Simulation summary

| Compound | Case | Method | Remark | Theoretical gap of the cell at Γ (in the product) [eV] |
|---|---|---|---|---|
| glassy Zn2SiO4 | reaction Si-O + H2 → Si-H + H-O of one molecule with one Si-O bond, at one 1.68 Å bond picked as typical, with the attacked Si bonded to 4 O, and the leaving O to 1 Si and 3 Zn at angles of 87°, 108° and 108° to the bond | PBE0-D3(BJ) on r²SCAN+rVV10 geometries | a learned potential made the glass; reducing the cations instead may be far more favourable | 4.83 |